Calculated properties

formula; space group; case; theory; remark; E_form [eV]
monoclinic ordered AlP0.875As0.125; Pm; neutral H interstitial (H_i), relative to the pure elements, supercell of 32 atoms; r2SCAN+D4; doubtful; 2.11
trigonal CoCuAl4; P3m1; neutral Co monovacancy (V_Co), relative to the pure elements, supercell of 24 atoms; HSE06; doubtful: it includes the strain energy of another functional's geometry; 1.62
Au4In3Sn3Sb2; Cm; neutral Au vacancy (next to 5 In and 3 Sb), 36-atom cell, from the pure elements; r2SCAN; -; 0.82
trigonal Hf6GeAs2; P31m; neutral As monovacancy (V_As), relative to the pure elements, supercell of 27 atoms; WC; doubtful: it includes the strain energy of another functional's geometry; 4.24
tetragonal RuRh2Ga3; P4/mmm; neutral Ga monovacancy (V_Ga) (14-fold site), relative to the pure elements, supercell of 24 atoms; HSE06; doubtful: it includes the strain energy of another functional's geometry; 3.46
Rb4KF5; Immm; neutral F interstitial, 30-atom cell, from the pure elements; HSE06; doubtful: it includes the strain energy of another functional's geometry; 0.63
ScGaAlN3; Cmc21; neutral Sc vacancy, 24-atom cell, from the pure elements; HSE06; doubtful: it includes the strain energy of another functional's geometry; 9.64
TaRhCoZn; I-4m2; neutral Zn-on-Rh antisite, 32-atom cell, from the pure elements; r2SCAN+rVV10; -; 1.94
tetragonal MoIr2Co; I4/mmm; neutral H interstitial (H_i), relative to the pure elements, supercell of 32 atoms; r2SCAN; -; 0.35
cubic CuMnFe4O8; F-43m; neutral Cu-on-Fe antisite defect (Cu_Fe), relative to the pure elements, supercell of 28 atoms; r2SCAN; doubtful; 2.02
YInAl2N4; I-4; neutral N vacancy, 40-atom cell, from the pure elements; PBEsol; -; 3.37
PtAgF6; R-3; neutral Ag-on-Pt antisite, 32-atom cell, from the pure elements; HSE06; doubtful: it includes the strain energy of another functional's geometry; 2.26
Mn2SCl2; C2/m; neutral Cl-on-S antisite, 30-atom cell, from the pure elements; r2SCAN+rVV10; -; 1.11
rhombohedral V2WTa2C5; R3m; neutral W-on-Ta antisite defect (W_Ta) (site 1 of 2), relative to the pure elements, supercell of 40 atoms; r2SCAN; doubtful: the cells may differ in a second way, such as a distortion that only some of them made, so their differences needn't come from the stated change; 1.64
triclinic Gd2Ge2O7 (gadolinium digermanate); P1; neutral Gd monovacancy (V_Gd) (site 1 of 4), relative to the pure elements, supercell of 44 atoms; PBEsol; -; 13.71
rhombohedral ordered Hg0.25Zn0.75S; R3m; neutral Zn monovacancy (V_Zn) (site 6 of 6), relative to the pure elements, supercell of 48 atoms; r2SCAN; -; 4.19
orthorhombic TiRhPdCu; Pmmm; neutral Ti monovacancy (V_Ti), relative to the pure elements, supercell of 32 atoms; r2SCAN+SOC; doubtful: it includes the strain energy of another functional's geometry; 3.04
tetragonal CaIr2SiGe; P4/nmm; neutral Ca monovacancy (V_Ca), relative to the pure elements, supercell of 30 atoms; r2SCAN; -; 3.50
orthorhombic In2AlSb3; Pmmn; neutral In monovacancy (V_In) (site 2 of 2), relative to the pure elements, supercell of 24 atoms; LDA; -; 0.84
tetragonal ordered Cs0.5K0.5NaTe; P4mm; neutral interstitial K (K_i), relative to the pure elements, supercell of 24 atoms; vdW-DF2; doubtful: it includes the strain energy of another functional's geometry; 1.57
rhombohedral Sn3Se4; R-3m; neutral O interstitial (O_i), Se-rich environment, 28 atoms per supercell; SevenNet-0 (machine-learned potential); doubtful: it includes the strain energy of another functional's geometry; 0.05
monoclinic Li2Cu2TeO6; C2/m; neutral Cu-on-Li antisite defect (Cu_Li), relative to the pure elements, supercell of 33 atoms; r2SCAN; -; 3.55
monoclinic ordered Mg0.25Cd0.5Hg0.25S; Pm; neutral H interstitial (H_i), relative to the pure elements, supercell of 32 atoms; WC; doubtful: it includes the strain energy of another functional's geometry; 1.29
monoclinic La4BiAs2; P21/m; neutral interstitial As (As_i), relative to the pure elements, supercell of 28 atoms; optB88-vdW; doubtful: it includes the strain energy of another functional's geometry; -0.78
Sr4N2BrI; R-3m; neutral Sr vacancy (site 2 of 2), 32-atom cell, from the pure elements; r2SCAN; -; 4.42
monoclinic MgC2O4 (anhydrous magnesium oxalate); P21/c; neutral O monovacancy (V_O) (2-fold site), relative to the pure elements, supercell of 28 atoms; r2SCAN; -; 5.04
Al8PAs5Sb2; Cm; neutral Al vacancy (site 4 of 8), 32-atom cell, from the pure elements; LDA; doubtful: it includes the strain energy of another functional's geometry; 3.39
LiCu3TiTe4; P-43m; neutral Li-on-Ti antisite, 36-atom cell, from the pure elements; PET-MAD-S 1.6 (machine-learned potential); -; 1.72
monoclinic ordered In0.25Ga0.125Al0.625N; Cm; neutral Ga-on-In antisite defect (Ga_In) (site 1 of 2), relative to the pure elements, supercell of 32 atoms; HSE06; doubtful: it includes the strain energy of another functional's geometry; -1.56
monoclinic MgCdZnO3; P2/m; neutral Zn monovacancy (V_Zn) (site 1 of 2), relative to the pure elements, supercell of 24 atoms; r2SCAN-L; doubtful: it includes the strain energy of another functional's geometry; 3.55
monoclinic Sr3Au4Cu2; C2/m; neutral O interstitial (O_i), relative to the pure elements, supercell of 27 atoms; r2SCAN+rVV10; -; -3.07
La3YO6; P-6m2; neutral O vacancy, 30-atom cell, from the pure elements; r2SCAN+D3(BJ); doubtful: it includes the strain energy of another functional's geometry; 6.22